| formula | symmetry | theory | E_onset (direct absorption, α = 1/μm) [eV] | calculated energy difference ΔE (absorption onset minus band gap) [eV] | E_onset (direct absorption, α = 10/μm) [eV] | absorption coefficient at 589 nm from direct transitions [per μm] | ideal solar conversion efficiency of a 0.5 micron thick PV cell without phonon-assisted absorption [%] |
|---|---|---|---|---|---|---|---|
| Mg(VO)₂(PO₄)₂ | #14 | r2SCAN+U shifted to the HSE06 gap | 3.55 | 0.12 | 4.93 | 0.00 | 0.9 |
| HgCl₂ | #62 | r2SCAN+rVV10 shifted to the HSE06 gap | 4.57 | 0.44 | 5.04 | 0.00 | 0.0 |
| KLiZnSe2 | I-4m2 | r2SCAN shifted to the HSE06 gap | 2.96 | 0.09 | 3.75 | 0.00 | 4.9 |
| ZnTaO₃F | #2 | r2SCAN shifted to the HSE06 gap | 6.26 | 0.25 | 6.50 | 0.00 | 0.0 |
| KSrPS₄ | #62 | r2SCAN+rVV10 shifted to the HSE06 gap | 4.16 | 0.43 | 4.61 | 0.00 | 0.1 |
| MnZrO4 | P2/c | r2SCAN+U shifted to the HSE06 gap | 3.44 | 0.33 | 3.76 | 0.00 | 1.5 |
| CsCeZn₂Br₈ | #148 | r2SCAN+U shifted to the HSE06 gap | 4.61 | 0.40 | 6.17 | 0.00 | 0.0 |
| Rb2HAsO4·2H2O | P21/c | r2SCAN shifted to the HSE06 gap | 6.60 | 0.55 | 7.16 | 0.00 | 0.0 |
| RbVP2O7 | P21/c | r2SCAN+U shifted to the HSE06 gap | 3.27 | 0.07 | 5.30 | 0.00 | 2.1 |
| CaMg₂S₃ | #164 | r2SCAN shifted to the HSE06 gap | 4.51 | 0.64 | 5.08 | 0.00 | 0.0 |
| Ra₂Ca(BO₃)₂ | #12 | r2SCAN shifted to the HSE06 gap | 6.37 | 0.56 | 7.30 | 0.00 | 0.0 |
| CuAs₂F₈ | #12 | r2SCAN+rVV10 shifted to the HSE06 gap | 4.54 | 0.21 | 4.58 | 0.00 | 0.0 |
| PbGa2S4 | Fddd | r2SCAN shifted to the HSE06 gap with spin–orbit coupling | 2.99 | 0.19 | 3.20 | 0.00 | 4.8 |
| ZnMnF₄ | #9 | r2SCAN+U shifted to the HSE06 gap | 5.86 | 1.24 | 7.45 | 0.00 | 0.0 |
| CsCdVCl₆ | #5 | r2SCAN+U+rVV10 shifted to the HSE06 gap | 3.20 | 0.14 | 5.45 | 0.00 | 0.6 |
| C₁₃H₂₀O₅ | #4 | r2SCAN+rVV10 shifted to the HSE06 gap | 6.42 | 0.03 | 7.40 | 0.00 | 0.0 |
| NaHF₂ | #166 | r2SCAN shifted to the HSE06 gap | 9.26 | 0.04 | 9.87 | 0.00 | 0.0 |
| Rb₃Ca₂Br₂Cl₅ | #139 | r2SCAN+rVV10 shifted to the HSE06 gap | 5.96 | 0.07 | 6.69 | 0.00 | 0.0 |
| LiSr3BiO6 | C2/c | r2SCAN shifted to the HSE06 gap | 4.10 | 0.42 | 4.49 | 0.00 | 0.0 |
| CsAc(HF₂)₂F₂ | #15 | r2SCAN shifted to the HSE06 gap | 8.88 | 0.17 | 10.36 | 0.00 | 0.0 |
| BaCu2V2O8 | P-1 | r2SCAN shifted to the HSE06 gap | 3.68 | 0.04 | 3.69 | 0.00 | 0.6 |
| KYbP₂O₇ | #14 | r2SCAN shifted to the HSE06 gap | 5.03 | 0.04 | 11.32 | 0.00 | 0.0 |
| Rb₃Mg₂SnBr₉ | #164 | r2SCAN+rVV10 shifted to the HSE06 gap | 3.71 | 0.61 | 3.74 | 0.00 | 0.4 |
| Ca₂ScTaO₆ | #14 | r2SCAN shifted to the HSE06 gap | 5.56 | 0.10 | 5.77 | 0.00 | 0.0 |